1. elemental rhodium [Fm-3m, No. 225], randomly distributed substitutional W on Rh sites, 12.0 defects per 100 lattice sites: PBEsol root mean square deviation (RMSD) of atomic positions from the lattice sites 0.04 angstrom, largest principal lattice strain in any cell vs. the perfect crystal at the same volume (±2 points) 0.1 %
2. ZrSi2 [Cmcm], randomly placed Zr atoms on Si sites, 11.8 per 100 lattice sites, or 18% of the Si sites: PBEsol (remark: the lattice partly rebuilt itself on relaxing; a cell changed shape, which a film might not allow) root mean square deviation (RMSD) of atomic positions from the lattice sites 0.51 angstrom, largest principal lattice strain in any cell vs. the perfect crystal at the same volume (±2 points) 5.6 %
3. copper dialuminide [I4/mcm, No. 140], randomly distributed substitutional Cl on Al sites, 9% of Al sites, equivalent to 6.2 per 100 total lattice sites: PBEsol (remark: the lattice partly rebuilt itself on relaxing) root mean square deviation (RMSD) of atomic positions from the lattice sites 0.42 angstrom, largest principal lattice strain in any cell vs. the perfect crystal at the same volume (±2 points) 1.3 %
4. W [Im-3m], randomly placed Ar atoms on W sites, 6.0 per 100 lattice sites: PBEsol root mean square deviation (RMSD) of atomic positions from the lattice sites 0.11 angstrom, largest principal lattice strain in any cell vs. the perfect crystal at the same volume (±2 points) 0.4 %
5. trinickel aluminide [Pm-3m, No. 221], Al lattice sites left vacant at random, 12.0 per 100 lattice sites, i.e. 48% of the Al sublattice, ferromagnetic initialization: PBEsol (remark: the lattice partly rebuilt itself on relaxing; a cell changed shape, which a film might not allow) root mean square deviation (RMSD) of atomic positions from the lattice sites 1.15 angstrom, largest principal lattice strain in any cell vs. the perfect crystal at the same volume (±2 points) 17.5 %
6. nickel monoaluminide [Pm-3m, No. 221], randomly distributed substitutional Sn on Al sites, 24% of Al sites, equivalent to 11.8 per 100 total lattice sites: PBEsol root mean square deviation (RMSD) of atomic positions from the lattice sites 0.11 angstrom, largest principal lattice strain in any cell vs. the perfect crystal at the same volume (±2 points) 0.5 %
7. Mo [Im-3m], randomly placed F atoms on Mo sites, 12.0 per 100 lattice sites: PBEsol (remark: the lattice partly rebuilt itself on relaxing) root mean square deviation (RMSD) of atomic positions from the lattice sites 0.42 angstrom, largest principal lattice strain in any cell vs. the perfect crystal at the same volume (±2 points) 0.8 %
8. Ru2Al3 [I4/mmm, No. 139], randomly distributed substitutional F on Ru sites, 15% of Ru sites, equivalent to 6.0 per 100 total lattice sites: PBEsol (remark: many defects may have changed form on relaxing; not fully relaxed) root mean square deviation (RMSD) of atomic positions from the lattice sites 0.36 angstrom, largest principal lattice strain in any cell vs. the perfect crystal at the same volume (±2 points) 0.5 %